At the rev-vdW-DF2 level, Nb2BiTaLi4O12 [No. 146] (-3% [0001] uniaxial strain) (remark: doubtful: it includes the strain energy of another functional's geometry) shows an elastic strain energy of 9.100 meV/atom. At the PET-OMat-S (machine-learned potential) level, V2TiWO8 [No. 12] (+3% [100] uniaxial strain) shows an elastic strain energy of 4.227 meV/atom and an axial stress under uniaxial loading (tensile positive) of 4.216 GPa.